First-principles data

compound; case; method; E_vac − E_CBM [eV]
GaTe (gallium telluride); free-standing 2D crystal; LDA; 3.96
ordered W0.5Mo0.5S2; free-standing 2D crystal, -1.5% uniaxial strain along the shortest lattice vector; PBEsol; 4.00